Computed values

compound	symmetry	case	functional	remark	result
gaseous La(SH)2	-	name: bis(sulfanyl)lanthanum	ωB97M-V//ωB97X-D3(BJ)	not checked against measurements; a ground state's spin is unsure	adiabatic EA 1.32 eV; vertical detachment energy (VDE) of the anion 1.35 eV
aqueous oxidation of the Si-Si bond of SiH(OSiH3)(SiH3)-SiH3 (a cluster model of silicon's native oxide) by HO2⁻	-	3 further explicit waters, etchant at 1 mol/L, multistep oxidation	ωB97M-V/SMD//B3LYP-D4	this method missed its lab check	E_elec(RC) rel. to isolated reactants -26.7 kJ mol⁻¹; electronic energy of the first transition state (Si-O bond formation) relative to the separated reactants -36.2 kJ mol⁻¹; electronic energy of the adduct intermediate relative to the separated reactants -73.0 kJ mol⁻¹; electronic energy of the second transition state relative to the separated reactants (Si-O forms, Si-Si breaks, O-O breaks and H transfer) -50.1 kJ/mol; electronic energy change from the isolated reactants to the product complex -593.0 kJ mol⁻¹
gas-phase dissociation Hf(vinyl)Cl3 → Hf(vinyl)Cl2 + Cl	-	-	B2GP-PLYP-D3(BJ)//ωB97X-D3(BJ)	not checked against measurements	ΔE_diss(0 K) 5.31 eV
β-Si3N4(0001) with 6.0 × 10¹⁴ NH2/cm² and 6.0 × 10¹⁴ NH/cm²	-	etch step (*N)2(*NH)Si(CF3) + HCl(g) → (*N)2(*NH)SiCl + CHF3(g) (HCl replacing CF3), 1.50 nm² cell	HSE06-D3(BJ)//r²SCAN+rVV10	-	calculated thin-slab bandgap (before the etch step, surface states included) 4.50 eV; highest occupied level of the slab relative to the vacuum level before reaction -5.23 eV; lowest unoccupied level of the slab relative to the vacuum level before reaction -0.74 eV; calculated transition-state bandgap of the thin slab with surface states 3.79 eV; calculated gap between the highest occupied and lowest unoccupied levels of the thin slab, surface states included, after the step and loss of any gaseous product 4.36 eV; highest occupied orbital energy ε_HOMO of the slab relative to E_vac (post-step, any volatile product removed) -5.13 eV
molybdenum monophosphide (MoP)	P-6m2, #187	suspended 0.48 nm diameter [0001]-oriented nanowire, 4 atoms per repeat, as Mo2P2	PBEsol on rescaled r²SCAN geometries	not checked against measurements; partly reconstructed from the ideal cut	per-atom excess energy E_exc vs. bulk (0 K) 1.773 eV/atom; effective surface energy γ_eff at 0 K (excess energy per nominal area) 2.40 J m-2
clean (110) surface of molybdenum	-	reaction MoO2Cl2 → MoO2Cl* + Cl* at a full inhibitor layer of bis(dimethylamino)dimethylsilane (bound by SiMe2(NMe2)2 → SiC6H17N2* + ½ H2; 2.0 per nm²), less one molecule per cell,, 1.54 nm² cell, gas at 10 Pa	transition-state theory on optB88-vdW//r²SCAN+rVV10	not checked against measurements; an upper limit; with estimated vibrations	lg(r_net / s⁻¹) per site, competing pathways excluded, T = 250 °C 4.2; lg(r_net / s⁻¹) per site, competing pathways excluded, T = 400 °C 4.2; lg(r_net / s⁻¹) per site, competing pathways excluded, T = 550 °C 4.1
a free-standing (100) film of 6 cation layers cut from polar orthorhombic (Pca21) Hf0.5Zr0.5O2	-	polar axis c, Hf and Zr in alternate planes, with 4 H2O taken up on each face per 26 Å² cell	PBEsol on r²SCAN+rVV10 geometries	the same calculation in r2SCAN+rVV10 missed its lab check	E_surf (mean of both faces, relative to the crystal and free H2O at 0 K) -1.1 J m-2; adsorption energy per H2O relative to the bare film (negative if favorable) -1.037 eV
amorphous indium-gallium oxide (3:1 In:Ga)	-	O atom (bonded to 2 In and 2 Ga at 1.99 to 2.22 Å), defect-free, quenched sample 1	HSE06 on r²SCAN geometries	such values missed their lab check; a learned potential made the glass	¹⁷O quadrupole coupling C_Q (eQV_zz/h) 2.36 MHz
the reaction Ni(CH2CHCH)* → Ni* + CH2CHCH* on Si-terminated NiSi2(111)	-	-	harmonic transition-state theory on rev-vdW-DF2	this method missed its lab check on barriers; the saddle is mainly another motion than the bond's breaking	decadic logarithm of the forward rate coefficient in s⁻¹ at 200 °C 6.5; decadic logarithm of the forward rate coefficient in s⁻¹ at 300 °C 7.6; decadic logarithm of the forward rate coefficient in s⁻¹ at 400 °C 8.5; log10 of the reverse rate constant in s⁻¹ at 300 °C, per site at unit coverages 3.8
gas-phase reaction [ScBr3]2 → 2 ScBr3	-	-	a collision-limit estimate on PBE0-D3(BJ)	not checked against measurements	log10 k_∞ (s⁻¹), upper bound, 200 °C -2.3; log10 k_∞ (s⁻¹), upper bound, 300 °C 1.4; log10 k_∞ (s⁻¹), upper bound, 400 °C 4.1
dissociation of H from adsorbed SiH2OC(CF3)(CHC(CF3)(O)), leaving SiHOC(CF3)(CHC(CF3)(O))* with H* also adsorbed, at Ru(0001)	-	-	harmonic transition-state theory on RPBE//rev-vdW-DF2	-	log10 of the reverse rate constant in s⁻¹ at 300 °C, per site at unit coverages 12.7
MoO2F2 + SiH2Cl2 → MoH(O)2F + SiHCl2F (gas-phase ligand exchange)	-	-	ωB97M-V//ωB97X-D3(BJ)	-	Eckart tunnelling correction κ for the highest-energy TS at 100 °C 1; Eckart tunnelling correction κ for the highest-energy TS at 200 °C 1; Eckart tunnelling correction κ for the highest-energy TS at 300 °C 1; Eckart tunnelling correction κ for the highest-energy TS at 400 °C 1
amorphous indium-zinc oxide (1:2 In:Zn)	-	O atom (neighbours Zn at 2.00 Å (which has 4 O), In at 2.05 Å (5 O), In at 2.10 Å (5 O); 2.54 Å from the defect) at an O vacancy holding one H (charge +1; as H on metal; the missing O was bonded to 2 In and 2 Zn; nearest metals Zn at 2.0 Å, Zn at 2.1 Å, In at 2.1 Å, In at 2.4 Å and Zn at 3.4 Å)	r²SCAN ΔSCF	not checked against measurements; a learned potential made the glass; without the cell's charged background, about 0.2 eV higher per unit of positive charge	O 1s chemical shift in binding energy, referenced to the average of all O sites in the defect-free film 0.00 eV
reaction cyclo[CCCHCHCH]* → CCHCHCHC* on Si-terminated ZrSi2(021) (axes c < a < b)	-	-	optB88-vdW//rev-vdW-DF2	the same calculation in rev-vdW-DF2 missed its lab check; the saddle has no imaginary mode on a rigid slab	reaction barrier measured from the adsorbed reactant 1.07 eV
AsNiTi	Pnma, #62	r2SCAN structure, axes b < a < c	r²SCAN + Boltzmann transport with a constant mean free path	this method missed its lab check; a component's sign depends on the scattering that is assumed; the bands' parts of the mean Hall coefficient nearly cancel, so unequal scattering could change even its sign	ordinary low-field Hall coefficient R_H for B ∥ a at 295 K (negative for electrons) 2.13 ×10⁻¹⁰ m³/C; ordinary R_H at 295 K (H ∥ b, low-field limit, negative if electron-like) 0.750 ×10⁻¹⁰ m³/C; normal Hall coefficient at 295 K in a weak magnetic field parallel to c (negative for n-type conduction) -0.053 ×10⁻¹⁰ m³/C; direction-averaged ordinary low-field Hall coefficient R_H at 295 K (negative for electrons) 0.942 ×10⁻¹⁰ m³/C
the gas-phase ion-pair formation e⁻ + IrCp(C2H4)2 → Ir(C2H4)2⁺ + Cp⁻ + e⁻	-	-	ωB97M-V//ωB97X-D3(BJ)	not checked against measurements; a ground state's spin is unsure	thermodynamic energy threshold E_thr at 0 K 9.53 eV
surface reaction WF6(ads) + BH2(ads) → WF5(ads) + BH2F(ads) on W(110)	-	-	harmonic transition-state theory on rev-vdW-DF2	this method missed its lab check on barriers; the path may rise further; only an estimate, as no saddle converged; further bonds break past the saddle	log10 of the reverse rate constant in s⁻¹ at 300 °C, per site at unit coverages -5.3
the reaction PH2* → PH* + H* on Al/Ir-terminated IrAl(110)	-	-	harmonic transition-state theory on rev-vdW-DF2	this method missed its lab check on barriers; the saddle is mainly another motion than the bond's breaking	decadic logarithm of the forward rate coefficient in s⁻¹ at 200 °C 6.3; decadic logarithm of the forward rate coefficient in s⁻¹ at 300 °C 7.6; decadic logarithm of the forward rate coefficient in s⁻¹ at 400 °C 8.5; log10 of the reverse rate constant in s⁻¹ at 300 °C, per site at unit coverages 5.4
4H-SiC (P63mc) doped with germanium to 1.0×10²¹ cm⁻³ (2.08% of the silicon sites)	-	periodic array of neutral dopants, site beside 4 C (hexagonal), at the undoped r2SCAN lattice, site symmetry 3m, no spin-orbit coupling	LAK on r²SCAN geometries	not checked against measurements; another form is close in energy, and other methods may prefer it	CB group velocity divided by that of the pristine host, corrected for supercell folding and taken at the level one electron per impurity atom would reach 1; conduction-band spectral weight after unfolding, at the energy one electron per impurity atom would reach 99 %; Ge character of the CB (at E_F for 1 e⁻ per dopant) 1.0 %; projection of the pristine host conduction band onto the atom the dopant replaces, at the Fermi energy assuming one electron per dopant 1.6 %
step in which adsorbed CH3C(CH3)N and adsorbed O react to give adsorbed CH3C(CH2)N and adsorbed OH on Co(0001)	-	-	rev-vdW-DF2	not checked against measurements	reaction energy for separately adsorbed reactants and products 0.24 eV
fcc Cu(001)/O/fcc Cu(001) junction with 15.6 O atoms per nm²	-	listed from the bottom up, close-packed rows parallel	r2SCAN	an idealized interface; a lower structure may exist	mean net atomic charge of interlayer O (Bader analysis) -1.11 e; closest O-Cu approach 1.82 angstrom
indium monophosphide (InP)	-	ruthenium substitutional on indium (Ru_In), charge +1, no free-carrier scattering, 1e20 defects/cm³	r²SCAN + T-matrix and Boltzmann transport	this method missed its lab check on dopants that give free carriers; the defect's scattering is probably a little low	κ_L (300 K, defect IFC perturbation only) 35.2 W/m·K
hexagonal La2O3	P-3m1	Ge on La's site, in its lowest form at each charge	HSE06	not checked against measurements	transition level ε(+1/-1) measured from the VBM 3.43 eV; pressure coefficient of the (+1/-1) charge transition level with respect to the valence band edge 15 meV/GPa; ∂(E_CBM − ε(+1/-1))/∂P -10 meV/GPa
aqueous cleavage of the Zr-O bond of Zr(OH)3-OSi(OH)3 (a cluster model of a silicate of Zr) by water	-	3 further explicit waters, in pure water, hydrolysis	ωB97M-V/SMD//B3LYP-D4	this method missed its lab check; includes the metal's uptake of water; the metal may hold too few waters; forms with a further bridge, which can be much lower, were left out	E_elec(RC) rel. to isolated reactants -110.4 kJ mol⁻¹; electronic energy change from isolated reactants to the transition state for zirconium–oxygen bond cleavage -57.7 kJ mol⁻¹; electronic energy change from the isolated reactants to the product complex -84.2 kJ mol⁻¹
magnesium monoxide (MgO)	-	arsenic substitutional on oxygen (As_O), charge -1, no free-carrier scattering, 1e20 defects/cm³	r²SCAN + T-matrix and Boltzmann transport	this method missed its lab check on dopants that give free carriers; the defect's scattering is probably a little low	relative decrease in lattice thermal conductivity κ_L at room temperature 34 %; additional thermal resistivity at room temperature 9.6 m K/kW
gas-phase reaction Ca(OMe)2 → Ca(OMe) + OMe	-	-	PBE0-D3(BJ)	-	reactant Ca-O distance to the leaving group 2.023 angstrom; Wiberg-Mayer bond order to the leaving group (total) 0.35; inverse compliance constant of the breaking bond 236 N/m; q_Bader(leaving ligand) in the reactant -0.81 e; D_e to unrelaxed fragments 392 kJ mol⁻¹
2H-WSe2 (P63/mmc) with Nb on 12.5% of the W sites (2.0×10²¹ cm⁻³)	-	bulk layered crystal, periodic array of neutral dopants, at the undoped r2SCAN+rVV10 lattice	r²SCAN on r²SCAN+rVV10 geometries	not checked against measurements	SOC correction to E_V − E_F in a rigid-band model of the pristine host at equal hole density -0.028 eV
hydroxylated monoclinic ZrO2(-111), with 4.5 bridging OH per nm²	-	tetrakis(dimethylamido)hafnium adsorbed, 1.33 nm² cell	r²SCAN+rVV10	includes a rearrangement of the surface	closest approach of the molecule's Hf to any surface O atom 2.16 angstrom; closest approach of the molecule's N to any surface Zr atom 2.42 angstrom; closest approach of the molecule's N to any surface H atom 1.93 angstrom; relative lengthening of the molecule's most elongated Hf-N bond upon adsorption 14 %; total Bader charge of the adsorbed molecule 0.07 e
non-crystalline In–Ga–Zn oxide with [In]:[Ga]:[Zn] = 2:1:2	-	Ga atom (bonded to 5 O at 1.84 to 2.09 Å), defect-free, quenched sample 4	HSE06 on r²SCAN geometries	such values missed their lab check; a learned potential made the glass	⁷¹Ga NMR quadrupolar coupling parameter C_Q -21.1 MHz
transition state of the first step of aqueous silicon–nitrogen bond cleavage by NH3 in the silicon nitride model compound Si(NH2)2F–NHSiH3	-	3 further explicit waters, etchant at 1 mol/L, associative path; at this point: Si-O forms and H transfer	B3LYP-D4/C-PCM	the vibrations don't confirm a saddle	internuclear distance of the scissile Si–N bond to the leaving group 1.709 angstrom; magnitude of the imaginary wavenumber 27 1/cm; d(Si–O) of the forming bond 2.761 angstrom; bond angle between the attacking and departing groups 79 deg
amorphous MoO3 with 4.1 OH/nm² (model of the native oxide on Mo)	-	reaction O-H* + MoCl5 → O-MoCl4* + HCl (with that O pulled off the surface), 1.46 nm² cell, gas at 10 Pa	transition-state theory on HSE06-D3(BJ)//r²SCAN+rVV10	r2SCAN+rVV10 missed its lab check on sticking probabilities; an upper limit; from a constrained structure, not a true saddle; one patch of a glass that a learned potential made; with estimated vibrations	k_B T² d ln k/dT for the reaction from the adsorbed state at 250 °C 0.84 eV; log10 of the forward rate constant from the adsorbed state (s⁻¹) at 250 °C 4.9; log10 of the reactive uptake coefficient at 250 °C -4.4
niobium disilicide (NbSi2)	P6_422, #181	(10-10) surface plane, outer planes as cut: Nb/Si2/Si/Nb2 at depths of 0.0/0.7/1.3/2.1 Å	optB88-vdW//rev-vdW-DF2	not checked against measurements	E_surf (at mid-range chemical potentials) 2.5 J m-2